r2SCAN+rVV10 predicts that the Al(001)/PbTiO$_3$(001)/SrRuO$_3$(001) capacitor, listed top to bottom, with SrO-ended SrRuO$_3$ and tetragonal P4mm PbTiO$_3$, in short circuit (17 cation planes thick, ending in TiO2, cubic perovskite SrRuO3 and fcc Al strained to fit the film, abrupt single-domain model, polarized away from the top interface, reached by spontaneous reversal from the opposite polarity, at the interface that the polarization points toward) (remark: not checked against measurements; an electrode reconstructed; the film reconstructed here) has a number of contacts per unit area between film Ti and electrode Sr atoms of 26.6 per nm², a shortest contact distance between film Ti and electrode Sr atoms of 3.45 Å, an average Ti(film)–Sr(electrode) contact distance of 3.45 Å, a number of contacts per unit area between film Pb and electrode Sr atoms of 6.6 per nm², a shortest contact distance between film Pb and electrode Sr atoms of 4.00 Å and an average Pb(film)–Sr(electrode) contact distance of 4.00 Å.

r2SCAN+rVV10 gives a shorted capacitor of tetragonal (P4mm) PbTiO3 (001) on SrO-ended SrRuO3(001) and under SrO-ended SrMoO3(001) (17 cation planes thick, ending in TiO2, cubic perovskite SrRuO3 and cubic perovskite SrMoO3 strained to fit the film, abrupt single-domain model, polarized away from the top interface, at the interface that the polarization points toward) (remark: not checked against measurements) a number of contacts per unit area between film Ti and electrode Sr atoms of 26.6 per nm², a shortest contact distance between film Ti and electrode Sr atoms of 3.44 Å, an average Ti(film)–Sr(electrode) contact distance of 3.44 Å, a number of contacts per unit area between film Pb and electrode Sr atoms of 6.6 per nm², a shortest contact distance between film Pb and electrode Sr atoms of 3.99 Å and an average Pb(film)–Sr(electrode) contact distance of 3.99 Å.